[LC-ωPBE] unsaturated bond on a Si atom bonded to three other Si atoms, close to the interface of HfO₂ on Si(001), 0.6 Å into the Si from interface 1, the upper (001) face of Si against HfO2, total charge 0, reaction: among the atoms of Si• + HF, a step that breaks Si-Si, Hf-F and O-H and forms Si-F, Si-H and O-Hf (remark: one path at one site in one model; an end point may not be fully relaxed; not checked against measurements): energy change from the isolated neutral dangling bond and gaseous HF to the initial state = -0.82 eV, asymptotic reaction energy (separated reactants to separated products) = 0.44 eV
[PBE0-D3(BJ)//ωB97X-D3(BJ)] Mo(CO)₅⁻ + C₂H₄⁺ ion-pair channel of gas-phase Mo(C₂H₄)(CO)₅ under electron impact (remark: not checked against measurements): 0 K thermochemical threshold energy = 9.40 eV
[r2SCAN meta-GGA] amorphous In-Ga-Zn oxide (In:Ga:Zn = 1:3:6), O atom (bonded to 1 In and 3 Zn; 3.89 Å from the defect) at interstitial H (charge -1; as a hydroxyl; nearest metals Zn at 2.4 Å, Ga at 2.4 Å, Zn at 2.6 Å, Ga at 2.9 Å and Zn at 3.2 Å) (remark: not checked against measurements; a learned potential made the glass; it may ionize in a larger cell; metals trap two of the electrons, and in HSE06 such forms are almost never as stable as charge +1; without the cell's charged background, about 0.2 eV higher per unit of positive charge; with the core hole its sign may differ): O 1s binding energy shift without final-state effects, relative to the O average in the defect-free film = -0.38 eV, initial-state O 1s core-level binding energy shift relative to the same atom in the defect-free structure = -0.11 eV
[DFT (PBEsol)] otherwise H-covered Si(110), band of the Si-H stretch of SiH bonded to three Si (2 modes per cell) at the reacting site after the step SiH3CH3(g) → SiH2CH3* + H* (at two bonded surface atoms (bare Si and bare Si)), 1.3 nm² cell (remark: not checked against measurements; the product may have lower forms): out-of-plane IR intensity per cell = 14 km/mol
[HSE06 hybrid DFT] α-quartz GeO₂ (P3₁21, trigonal), W interstitial (Wᵢ) (remark: a lower state may be missing; spin-orbit coupling matters here, and is left out; less sure for a partly filled d or f shell; a charge may not be stable; the host's gap may be too narrow; this method missed its lab check): charge-state transition level (+4/+3) referenced to the VBM = 2.31 eV, charge-state transition level (+4/+3) under the CBM = 3.54 eV, charge-state transition level (+3/+2) referenced to the VBM = 2.54 eV, charge-state transition level (+3/+2) under the CBM = 3.31 eV
[r2SCAN meta-GGA] a-InGaZnO₄, O atom (bonded to 2 In and 1 Ga; to 2 In, 1 Ga and 1 Zn without the defect; 1.80 Å from the defect) at interstitial H (charge +1; as a hydroxyl; nearest metals Zn at 2.5 Å, In at 2.6 Å, Ga at 3.0 Å, In at 3.0 Å and In at 3.2 Å) (remark: not checked against measurements; a learned potential made the glass; includes a lasting rearrangement of the glass; without the cell's charged background, about 0.2 eV higher per unit of positive charge; with the core hole its sign may differ): O 1s binding energy shift without final-state effects, relative to the O average in the defect-free film = -0.50 eV, initial-state O 1s core-level binding energy shift relative to the same atom in the defect-free structure = -0.37 eV
[r2SCAN meta-GGA] V_O–H complex near the a-HfO₂/a-In₃GaZn₂O₈ interface, 0.1 Å deep in a-HfO₂, measured from interface 1 (remark: one site in one model; the passivant doesn't stay bonded at the defect; this method missed its lab check): O-H bond length, charge state +3 = 0.966 angstrom, harmonic O-H bond-stretching frequency, q = +3 = 3717 1/cm, anharmonic ν̃(O–H) stretch, charge state +3 = 3526 1/cm, harmonic O-D stretch wavenumber at charge state +3 = 2706 1/cm, anharmonic O-D stretching frequency, charge state +3 = 2605 1/cm
[rev-vdW-DF2] CCHC on Rh(111) with 2.0 preadsorbed CN per nm², cell cross-section 1.01 nm^2: shortest C-Rh distance (adsorbate C, surface Rh) = 1.95 angstrom, C–C bond length in the adsorbate = 1.46 angstrom, d(C–H) in the adsorbate = 1.10 angstrom
[r²SCAN+rVV10] O dangling bond (back-bonded to two Al atoms) with added H near the amorphous Al₂O₃/monolayer WSe₂ interface, 1.5 Å deep in a-Al₂O₃, measured from interface 1 (remark: one site in one model; a lower structure may be missing; not checked against measurements): passivation reaction energy (negative if exothermic) exchanging atoms with H2 molecules (Fermi level at mid-gap of monolayer WSe2) = -0.40 eV
[DFT (PBEsol)] Zn-Ta codoped zincblende GaN with 8.33% and 4.17% of the cations replaced, respectively, no applied stress, one SQS realization with cell contents Ga₄₂Zn₄Ta₂N₄₈ (remark: the same calculation in HSE06 missed its lab check): calculated bandgap energy (counting any defect levels) = 0.90 eV
[r²SCAN+rVV10//rev-vdW-DF2] CH₃NCH₂ adsorbate on PtSi(011) with Si termination, indexed with axes b < a < c (remark: the same calculation in rev-vdW-DF2 missed its lab check on binding energies): G_ads (harmonic), 10 Pa, 200 °C = -0.96 eV, G_ads (harmonic), 10 Pa, 300 °C = -0.69 eV, G_ads (harmonic), 10 Pa, 400 °C = -0.43 eV
[RPBE-D3//r²SCAN+rVV10] SiCl₄ on hydroxyl-covered β-Ga₂O₃(010), terminal OH density 5.8 nm⁻², bridging OH density 5.8 nm⁻², undissociated, 0.73 molecules/nm² (remark: not checked against measurements; at best metastable, as a reacted form is lower in r2SCAN+rVV10; a bond of the surface opens): adsorption energy, defined as E(adsorbate/surface) − E(surface) − E(free adsorbate) = -0.45 eV
[HSE06-D3(BJ)//r²SCAN+rVV10] 4H-SiC(0001), with one H on each top Si atom, reaction Si-H* + HfCl4 → Si-HfCl3* + HCl (ligand exchange on a hydrogen-ended surface), periodic surface cell, 0.98 nm² (remark: not checked against measurements; on the hexagonally stacked one of this polytype's two terraces): transition-state energy relative to the adsorbed state = 2.60 eV, relative energy of the transition state (zero = separated reactants) = 2.08 eV, energy barrier of the reverse surface reaction, from adsorbed products = 0.54 eV, overall activation energy, largest rise from any state to a later one, with desorption included = 2.60 eV
[LAK on r²SCAN geometries] amorphous Ga-Zn oxide (Ga:Zn = 1:1), Zn atom (neighbours O at 1.98, 1.99, 2.04 and 2.07 Å; nearest metal Ga at 2.87 Å; 4.38 Å from the defect) at an O vacancy holding one H (charge 0; as H on metal; the missing O was bonded to 2 Ga and 2 Zn; nearest metals Ga at 1.8 Å, Ga at 1.8 Å, Zn at 2.3 Å, Zn at 2.3 Å and Zn at 3.5 Å) (remark: not checked against measurements; a learned potential made the glass; the isotropic part lacks core polarization; this form is never the stable one in HSE06): isotropic HFCC of ⁶⁷Zn = 15.3 MHz, smallest-magnitude principal value of the ⁶⁷Zn hyperfine tensor = 14.9 MHz, ⁶⁷Zn hyperfine tensor eigenvalue of second-largest magnitude = 15.4 MHz, zinc-67 principal hyperfine parameter A of largest magnitude = 15.7 MHz
[r2SCAN meta-GGA] amorphous InGaZnO_x (In/Ga/Zn molar ratio 1/1/2), Zn atom (neighbours O at 1.89, 1.91 and 1.98 Å; H at 1.67 Å; nearest metal Zn at 3.06 Å; 1.67 Å from the defect) at interstitial H (charge -1; as H on metal; nearest metals Zn at 1.7 Å, In at 1.9 Å, Zn at 2.7 Å, Ga at 2.9 Å and Zn at 3.4 Å) (remark: such values missed their lab check; a learned potential made the glass; usually not the lowest form at this charge; includes a lasting rearrangement of the glass): ⁶⁷Zn quadrupole coupling C_Q (eQV_zz/h) = 34.1 MHz, asymmetry ηQ of the quadrupole coupling tensor = 0.74
[RPBE//rev-vdW-DF2] (100) cubic RhAl surface (Pm-3m, cubic), outer planes as cut: Rh/Al/Rh/Al at depths of 0.0/1.5/3.0/4.5 Å (remark: not checked against measurements): surface energy (at mid-range chemical potentials) = 2.54 J/m²
[r²SCAN-D4//ωB97X-D3(BJ)] gas-phase ion-pair formation e⁻ + ZnMe(OtBu) → Zn(OtBu)⁺ + CH3⁻ + e⁻ (remark: not checked against measurements): 0 K thermochemical threshold energy = 11.15 eV
[r²SCAN+rVV10 on rescaled r²SCAN geometries] NiAl (Pm-3m), Ar trapped at a vacancy of Al, Ar next to 8 Ni and 6 Al, including the vacancy's formation, Ar taken from Ar gas, removed Al referred to the pure element (remark: not checked against measurements): heat of solution without zero-point correction = 8.45 eV, solution energy including r2SCAN zero-point energy = 8.48 eV
[RPBE-D3//r²SCAN+rVV10] Zr(NMe2)4 adsorbed on hydroxylated wurtzite ZnO(10-10), with 3.0 terminal OH, 3.0 bridging OH and 3.0 H2O per nm², coverage 0.75 per nm², reacted: ZrC8H25N4 (with H from the surface, on O), 1 C-H bond opened and 1 N-H bond formed (remark: not checked against measurements; other products may be lower): reactive adsorption energy relative to the gas-phase molecule (negative = exothermic) = -2.11 eV
[PBEsol + Boltzmann transport with a constant mean free path] hexagonal ScRuGe (P-62m, hexagonal), crystal structure from r2SCAN (remark: not checked against measurements): transverse orbital magnetoresistance Δρ/ρ at Bλ = 100 T nm (averaged over three axes) = 0.84 %, transverse orbital magnetoresistance Δρ/ρ at Bλ = 1000 T nm (averaged over three axes) = 41 %, orbital Δρ∥/ρ0 averaged over three axes at Bℓ = 100 T·nm = 0.49 %, orbital Δρ∥/ρ0 averaged over three axes at Bℓ = 1000 T·nm = 21 %
[r2SCAN meta-GGA] rutile TiO₂ (P4₂/mnm, tetragonal), F replacing O complexed with F replacing O (FO–FO), charge state +2: 4-atom average of the O net atomic charge (Bader) at 4.5 Å from the defect center = -1.14 e
[RPBE] hcp Ru (P6₃/mmc, hexagonal), Ni-vacancy complex (NiRu–VRu), minimum-energy geometry along the jump path (remark: a rival form or path lies close; the same calculation in PBEsol missed its lab check): minimum principal component of the elastic dipole tensor (positive = expansive) = -12.5 eV, P2, elastic dipole tensor eigenvalue with P1 ≤ P2 ≤ P3 (positive for expansion) = -11.9 eV, highest principal component of the elastic dipole tensor, P_max (positive for expansion of the host) = -9.2 eV
[RPBE//r²SCAN+rVV10] bare silicon (001) wafer surface, 2×1 reconstructed, reaction PH3(g) → PH2* + H* (dissociative adsorption; PH2 goes to the Si atom and H to the Sb atom) at the two atoms of one dimer (bare Si and bare Sb), periodic surface cell, 2.36 nm² (remark: r2SCAN+rVV10 missed its lab check on barriers): relative energy of the transition state (zero = separated reactants) = 0.69 eV, barrier for the reverse reaction = 0.78 eV
[transition-state theory on ωB97M-V//r²SCAN+rVV10] amorphous HfO₂ film surface with an areal OH density of 6.7/nm², WF6 adsorbed, at a gas pressure of 10 Pa, in a 1.19 nm² simulation cell (remark: not checked against measurements; includes a rearrangement of the surface; one patch of a glass that a learned potential made): log10 θeq of the intact molecule at 250 °C, neglecting reactions = 0.0
[ωB97M-V/SMD//B3LYP-D4] breaking of the Ge-O bond in a cluster model of GeO₂, GeF₃-OGe(OH)₃, by aqueous H₂O₂ along a pathway that preserves the latter's O-O bond, microsolvated by 3 extra waters, 1 mol/L etchant, associative route (remark: this method missed its lab check): electronic energy of TS4 (H transfer) relative to the separated reactants = -91.0 kJ mol⁻¹, electronic energy of the adduct formed as the fourth intermediate, taking the reactants at infinite separation as zero = -106.7 kJ mol⁻¹, electronic energy of the fifth transition state relative to the separated reactants (H transfer) = -92.5 kJ/mol, ΔEel(INT5, adduct) vs. separated reactants = -83.3 kJ mol⁻¹, electronic energy of the sixth transition state relative to the separated reactants (Ge-O breaks) = -67.1 kJ/mol, electronic energy of the post-reactive complex measured from the reactants at infinite separation = -95.5 kJ mol⁻¹
[ωB97M-V//ωB97X-D3(BJ)] gas-phase oxidative addition Mo(CH2CHCH2)Cp(CO) + SiH2Cl2 → MoH(CH2CHCH2)(SiHCl2)Cp(CO) (remark: this method missed its lab check on activation energies): enthalpy of the singlet transition state for step 2 of 2 relative to the separated reactants at 298 K = 9.1 kJ mol⁻¹
[r2SCAN meta-GGA] RuAl (CsCl prototype), Σ3 (111)[1-10] symmetric tilt grain boundary, W on Al site, most compressed Al substitutional site, solute coverage 1/0.62 nm⁻² (remark: not checked against measurements): ΔE_seg from a substitutional site in bulk RuAl (negative = attractive) = 0.69 eV
[ωB97X-D3(BJ)] gaseous SiClBr3⁺, doublet, cation of: tribromochlorosilane: net atomic charge of silicon in the Hirshfeld scheme = 0.35 e, net atomic charge of chlorine in the Hirshfeld scheme = 0.04 e, Hirshfeld q_min(Br) = 0.10 e, highest Hirshfeld charge on any Br atom = 0.25 e, Hirshfeld atomic spin population of silicon = 0.01, Hirshfeld atomic spin population of chlorine = 0.00
[r2SCAN meta-GGA] single-layer SnS with the SnS structure, biaxially strained by +4%, polar distortion removed, polar-phase cell retained (remark: not checked against measurements): relative energy E_rel with the polar configuration as reference = 394.65 meV per 4-atom cell
[r²SCAN+rVV10] borophosphosilicate glass (Si₂₈B₆P₄O₇₅, B:P:Si = 3:2:14), reaction P-O + H2 → P-H + H-O of one molecule with one P-O bond, one scissile bond (1.56 Å, chosen for a low TS), attacked P center bound to 4 O, leaving-group O to 1 P and 1 Si at 152° to the scissile bond (remark: this method missed its lab check on reaction energies; the glass is a bond-switching model; other bonds change too): reaction free energy (25 °C, 1 bar of each gas) = 1.08 eV, reaction free energy (400 °C, 1 bar of each gas) = 1.55 eV, reaction free energy (900 °C, 1 bar of each gas) = 2.19 eV
[HSE06 hybrid DFT] oxygen interstitial (O_i) in a-In-Ga-Zn-O with In:Ga:Zn = 3:2:1, at a site where it rests at charge 0 as a peroxide ion, with O bonded to Ga at 1.97 Å, Ga at 2.02 Å, Zn at 2.15 Å, and O bonded to In at 2.18 Å, Zn at 2.24 Å, Fermi level at the conduction band minimum, against ½O2 (remark: a learned potential made the glass; not checked against measurements, and a related check on crystals missed; a single hole may be bound too weakly; one site in one model): energy of formation for charge state -1 = 0.82 eV
[DD-RSH-CAM] diamond-cubic Ge (Fd-3m, cubic), Br substitutional (BrGe) (remark: an unsure finite-size correction; a charge may not be stable; this method missed its lab check on levels): ZPL energy for hole capture by the 0 charge state = 0.38 eV, relaxation energy for hole capture in charge state 0 = 0.25 eV, avg. phonon energy (h⁺ capture at q = 0) = 16 meV, classical activation barrier to radiationless hole capture at a centre of charge 0 = 0.02 eV